Experiment gives ZrH2 (I4/mmm) a = 3.519 Å (tetragonal, 298 K, body-centred tetragonal cell) and a density of 5.6 g/cm³ (298 K). When ε-ZrH2 (I4/mmm) is calculated with GGA-PBEsol, the lattice constant a is 3.517 Å, the cell parameter along the c axis is 4.332 Å, the theoretical density is 5.779 g cm⁻³ and the mean nearest-neighbor separation is 2.065 Å.

When trigonal ordered Ge0.625Sn0.375 (P3m1, no. 156) (-2% biaxial strain in the (11-20) plane) is calculated with GGA-PBE, the strain along the (11-20) plane normal is 1.241 %.

When rhombohedral NaAgClBr (R3m, no. 160) is calculated with GGA-PBEsol, the lattice constant a is 4.058 Å, the cell parameter along the c axis is 19.13 Å, the theoretical density is 4.495 g cm⁻³ and the mean nearest-neighbor separation is 2.791 Å.

Measurements on InAs (F-43m) find a shear modulus of 28 GPa and a Young's modulus of 76 GPa (polycrystal). When wurtzite indium(III) arsenide is calculated with GGA-PBEsol, the isotropic shear modulus μ (Hill approximation) is 25.76 GPa, the E_VRH is 66.93 GPa, the c11 is 92.58 GPa, the c12 is 41.72 GPa, the c13 is 30.62 GPa and the c33 is 109.1 GPa.